clean bixbyite In₂O₃(111) surface, surface In atom (bonded to 5 O, and to I of the adsorbate; 0.8 Å below the adsorbate-free surface's top heavy atom) beside reacted SiH2I2 (split into H2ISi (on O) and I (on In)), adsorbed at a surface density of 0.56 × 10¹⁴ per cm² by r2SCAN on r2SCAN+rVV10 geometries (remark: other products may be lower) => ground-state partial charge on In from Bader analysis 1.86 e, atoms-in-molecules (AIM) charge on In with the core vacancy present and its charge counted 2.25 e
zinc-blende InP [#216], interstitial phosphorus, charge +3, atom: In with 4 P at 2.54 to 2.83 Å, 5.2 Å from the defect by r2SCAN => ground-state q_Bader(In) 0.81 e, Bader charge difference Δq of In (defective minus pristine crystal) -0.01 e
In atom dissolved interstitially in amorphous Ru₇₀Ta₃₀, largest interstitial voids as initial sites, relaxed, arithmetic mean over sites by r2SCAN (remark: a learned potential made the glass) => QB(In), relaxed site 0.23 e, Bader volume of In at its equilibrium site 15.5 Å3, magnetic moment of In at rest 0 μ_B, shortest interatomic distance from In after relaxation 2.61 Å
cubic NiSi₂ [#225], indium diffusion via vacancies, substitutional on the Si site, paired with V_Si by r2SCAN => Bader charge on In at the saddle point 0.61 e, m_In at the TS 0 μ_B, defect relaxation volume in the saddle-point configuration 2.1 Å3, minimum In-Ni distance at the transition state 2.45 Å, minimum In-Si distance at the transition state 2.73 Å
In atom dissolved interstitially in amorphous Zn₂SiO₄, q = +3 e, averaged over the simulation cells by r2SCAN (remark: a learned potential made the glass) => Bader charge of indium (In) at the beginning of the diffusion hop 2.05 e, net spin moment at the initial site of the migration path 0.0 μ_B, In nearest-neighbor distance before migration 2.05 Å, strain energy of the amorphous host at the initial state of the hop 5.43 eV
wurtzite GaN [P63mc], In on Ga's site next to O on N's site, charge +1, atom: In with 3 N at 2.08 to 2.09 Å and 1 O at 2.17 Å, part of the defect by r2SCAN => ground-state q_Bader(In) 1.58 e
cubic NbC [#225], indium diffusing interstitially by r2SCAN => Bader charge on In at the saddle point 0.83 e, m_In at the TS 0 μ_B, defect relaxation volume in the saddle-point configuration 29.7 Å3, minimum In-C distance at the transition state 1.98 Å, minimum In-Nb distance at the transition state 2.36 Å
bare InAs(110), surface In atom (bonded to 3 As, and to O of the adsorbate; 0.2 Å below the adsorbate-free surface's top heavy atom) beside the adsorbed product of the step H2O → OH* + H* (H2O dissociates at a bond to H), coverage 0.64 per nm² by r2SCAN on r2SCAN+rVV10 geometries (remark: the product may have lower forms) => ground-state partial charge on In from Bader analysis 1.10 e, atoms-in-molecules (AIM) charge on In with the core vacancy present and its charge counted 1.26 e